## Ti3Pd7 (C2/m), (100) surface, thickness t = 13.7 Å
r2SCAN meta-GGA results
E_vac − E_F: 3.5 eV

## ZrAuIn (P63/mmc)
GGA-PBEsol results
elastic stiffness coefficient c33: 211.3 GPa
elastic stiffness coefficient c44: 27.54 GPa
Hill-averaged Poisson ratio: 0.366
polycrystalline longitudinal sound velocity: 3.952 km s⁻¹
v_t (polycrystal): 1.815 km s⁻¹
Debye temperature from elastic constants: 224.5 K

## LaAuSi (P63/mmc)
HSE06 hybrid DFT results
average DOS within approximately ±0.4 eV of the Fermi level: 0.394 states/eV per atom

## Mg6AgAl (I4/mmm), (100) surface, thickness t = 11.2 Å
HSEsol results
E_vac − E_F: 3.7 eV

## ScZrN2 (R-3m), As substituting for N, 1 in 14
r2SCAN meta-GGA results
lattice constant a: 3.264 angstrom
length of lattice vector c: 15.99 angstrom
avg. dopant–NN distance (6 neighbors): 2.485 angstrom
volume change per atom: 5.007 %

## NiPtTe10 (C2/m)
HSE06 hybrid DFT results
remark: doubtful: it includes the strain energy of another functional's geometry
ΔE_mix vs. P2/m PtTe5 and P2/m NiTe5: 3.717 meV per atom

## Sc3Ru2Cu (P4/mmm)
vdW-DF-C09 results
remark: doubtful: it includes the strain energy of another functional's geometry
E_f: -0.5 eV/atom

## Sr4Hf3TiO12 (P-1), nitrogen on the oxygen site (site 5 of 6), site fraction 1/24
HSE06 hybrid DFT results
remark: doubtful
calculated maximum bandgap in the neighbourhood of the Fermi energy: 2.319 eV

## La3Ir (Pnma), (100) surface, thickness t = 7.3 Å
r2SCAN meta-GGA results
average DOS within approximately ±0.2 eV of the Fermi level: 1.139 states/eV per atom

## HfZrTaS6 (P312), neutral zirconium self-interstitial, 27 atoms/cell
r²SCAN+rVV10 results
average DOS within approximately ±0.4 eV of the Fermi level: 0.397 states/eV per atom

## BaPt2Sb2 (C2/m), (110) surface, thickness t = 9.5 Å
HSE06 hybrid DFT results
calculated E_gap: 0.0 eV
lab value: bulk BaPt2Sb2 (monoclinic variant of CaBe2Ge2 type, C2/m): band gap = 0 eV (a metal, no gap)

## BaSr2SnN (P2/m), Y substituting for Ba, 1 in 6
GGA-PBEsol results
lattice constant a: 5.194 angstrom
cell length b: 5.194 angstrom
length of lattice vector c: 5.279 angstrom
avg. dopant–NN distance (2 neighbors): 2.278 angstrom
volume change per atom: -1.852 %

## Pb4SnSTe4 (Cm), (010) surface, thickness t = 6.9 Å
HSE06 hybrid DFT results
calculated E_gap: 0.6 eV

## HfPd3Te7Se (P3m1), bromine on the tellurium site (site 2 of 7), site fraction 1/21
SOGGA results
remark: doubtful: it includes the strain energy of another functional's geometry
energy of substitution: -0.2 eV

## gamma2-Mn5Al8 (R3m), vanadium on the aluminum site (next to 9 Al and 3 Mn), site fraction 1/16
BEEF-vdW results
remark: doubtful: it includes the strain energy of another functional's geometry
energy of substitution: -1.0 eV

## mullite-type Bi2Al4O9, hydrogen on the oxygen site (site 3 of 4), site fraction 1/18
GGA-PBEsol results
energy of substitution: 5.6 eV